First-principles data

Br₃CsSn in I4/mcm / r²SCAN / formation energy: -1.47 eV/atom
AgAuSe₄SiZn in I4̄ / optB88-vdW (remark: doubtful: it includes the strain energy of another functional's geometry) / formation energy: -0.25 eV/atom
CoLaMnP₂ in I4̄m2 / WC (remark: doubtful: it includes the strain energy of another functional's geometry) / formation energy: -1.06 eV/atom
BaCaSe₆ in Amm2 / HSE / formation energy: -1.01 eV/atom
AgAlMnTe₃ in P1 / SevenNet-l3i5 (machine-learned potential) / formation energy: -0.29 eV/atom
Au3Ag in Pmm2 / LDA (remark: doubtful: it includes the strain energy of another functional's geometry) / formation energy: 0.00 eV/atom
AuCu₄In₃ in Pmm2 / LDA / formation energy: 0.14 eV/atom
C₂InMgTi₄ in P6̄m2 / GGA-PBEsol / formation energy: -0.64 eV/atom
CdHg2Zn3Te6 in Pmm2 / PET-OMat-S+D3(BJ) (machine-learned potential) / formation energy: -0.27 eV/atom
AgCo₂Ta in P4/mmm / OFR2 / formation energy: 0.05 eV/atom
GaInN₄Sc₂ in P4mm / GGA-PBEsol / formation energy: -1.01 eV/atom
AuCu₂In in P4/mmm / HSE / formation energy: -0.12 eV/atom